Q: What does DFT-r2SCAN give for the (01-15) surface of samarium rhodium germanide (Sm2Rh3Ge) (R-3m)?
A: The surface energy is 1.54 J/m2.

Q: What does DFT-r2SCAN give for ZnIn2As2Se(100) (Imm2)?
A: The surface energy is 0.55 J/m2.

Q: What does DFT-r2SCAN give for the (111) surface of beta-brass (CuZn)?
A: The surface energy is 1.52 J/m2.

Task: estimate the r²SCAN+U result for the (101) surface of Mg4Mn5Te3O18 (P-1).
Answer: surface energy 1.07 J/m2